Computed values

Al4Te2SeS (No. 156) | PBE+D3(BJ) (remark: doubtful) | mean clamped-ion dielectric constant: 7.628 | isotropically averaged refractive index n(λ → ∞): 2.762
AgRbI2 (No. 164), at 2 GPa | WC | volume: 33.6 Å³/atom
lead chloride (No. 225), +1.5% uniaxial strain along [110] | GW (G0W0 from PBEsol) | computed bandgap energy: 4.48 eV [experimental value: unstrained PbCl2 (orthorhombic, Pnma): band gap = 4.86 eV (5 K, from n=1 and n=2 excitons, assumed hydrogenic, exciton series)]
PtHfSe4, sheet | PBEsol | lowest zone-center optical phonon frequency (negative if imaginary): -92.78 cm⁻¹
ZnMgO2 (No. 164), +2.4% uniaxial strain along [11-20], other dimensions held | r²SCAN | electron effective mass m*: 0.33 m_e
Cu2Co (No. 225) | LDA | mass per unit volume: 8.086 g/cm³ | mean nearest-neighbor separation: 2.315 angstrom | cell parameter a: 5.346 angstrom | average distance from the Cu site to its 4 nearest neighbors: 2.315 angstrom
NbSn2LaO6 (No. 123) | r²SCAN | E_f: -1.92 eV atom⁻¹
LuAP (No. 12) | PBE | electron effective mass m*: 0.38 m_e